Formula	Method	d_min(Rh_ads-Rh_surf) [Å]	Shortest adsorbate-to-substrate C–Rh bond distance [Å]	Longest Rh–C bond in the adsorbed species [Å]	C-C bond length of the adsorbed species [Å]	Intra-adsorbate C–O bond length [Å]
Rh(CH₂CHCH₂)(CO) on Rh(111)	rev-vdW-DF2	2.50	1.95	2.17	1.42	1.18